Computed values

DFT-PBE run on HfB (space group C2/m) finished: ΔHf = -0.7 eV atom⁻¹ [measured: HfB (phase not stated): formation enthalpy -47 kcal/mol (298 K)]
DFT-PBE run on ZnSrSb₂ (space group Pnma) finished: ΔHf = -0.6 eV atom⁻¹
DFT (r2SCAN) run on ThMnCoSrO₆ (space group P1̄) finished: ΔHf = -2.8 eV atom⁻¹
DFT (r2SCAN) run on SnLi₈Si (space group R3̄m) finished: ΔHf = -0.3 eV atom⁻¹
DFT (r2SCAN) run on PbTl₄O₃ (space group R3m) finished: ΔHf = -0.7 eV atom⁻¹
DFT-PBE run on Co₄TaSc₃ (space group Im3̄m) finished: ΔHf = -0.3 eV atom⁻¹
r2SCAN+rVV10 run on CoRb₂O₃ (space group Cmcm) finished: ΔHf = -1.5 eV atom⁻¹
DFT (r2SCAN) run on Ag₂SiTe₃ (space group Imm2) finished: ΔHf = -0.1 eV atom⁻¹
r2SCAN+U run on Ni₃(SeO₃)₃·H₂O (space group P1̄) finished: ΔHf = -1.1 eV atom⁻¹
r2SCAN+rVV10 run on Mn₂CsAsTe (space group I4mm) finished: ΔHf = -0.8 eV atom⁻¹
DFT-PBE run on ScFeCo2 (space group R-3m) finished: ΔHf = -0.3 eV atom⁻¹
DFT-PBE run on PtLaI (space group P4/nmm) finished: ΔHf = -1.3 eV atom⁻¹
DFT (r2SCAN) run on AlMn₄ (space group P2₁/m) finished: ΔHf = -0.1 eV atom⁻¹
DFT (r2SCAN) run on TiPdSb (space group F-43m) finished: ΔHf = -0.6 eV atom⁻¹
DFT (r2SCAN) run on Ga₄Mn₈Y (space group I4̄m2) finished: ΔHf = -0.2 eV atom⁻¹
HSEsol run on Ag₃SrBa₂P₃ (space group P6̄m2) finished: ΔHf = -0.8 eV atom⁻¹
r2SCAN+rVV10 run on elpasolite ScNaCs₂Cl₆ finished: ΔHf = -2.5 eV atom⁻¹
r2SCAN+rVV10 run on Pb₂CsBr₄Cl (space group I4/mcm) finished: ΔHf = -1.4 eV atom⁻¹
DFT (r2SCAN) run on BiPb₅Ba₂ (space group I4/mmm) finished: ΔHf = -0.5 eV atom⁻¹
DFT-PBE run on GaCoFe₂ (space group F4̄3m) finished: ΔHf = -0.1 eV atom⁻¹
DFT (r2SCAN) run on Eu2Pd5Au (space group P4/mmm) finished: ΔHf = -0.6 eV atom⁻¹
r2SCAN+rVV10 run on Ca3Mg3N4 (space group P3m1) finished: ΔHf = -1.0 eV atom⁻¹
r2SCAN+rVV10 run on PbO (space group P1̄) finished: ΔHf = -1.2 eV atom⁻¹ [measured: PbO (litharge (red), P4/nmm): formation enthalpy -219 kJ/mol, or -1.135 eV/atom (298.15 K)]
DFT (r2SCAN) run on PbRh₂Ba (space group R3̄m) finished: ΔHf = -0.3 eV atom⁻¹